DFT results

formula  symmetry  system  functional  mean distance to the nearest neighbour [Å]  distance between the film's outermost nuclei [Å]  shortest distance between two atoms [Å]
PtGe2  Pnnm  (010) surface, 15.5 Å film  DFT (PBEsol)  2.481  13.83  2.445